DFT results

Crystal & Symmetry & System & Method & Seebeck coefficient at 300 K (doping 1e+18 per cm³) [μV/K] & Seebeck coefficient at 300 K (doping 1e+19 per cm³) [μV/K] & Seebeck coefficient at 300 K (doping 1e+20 per cm³) [μV/K] \\
\hline
Ge5TeSe4 & C2/m & holes & HSE06 with spin–orbit coupling & 246 & 100 & 46 \\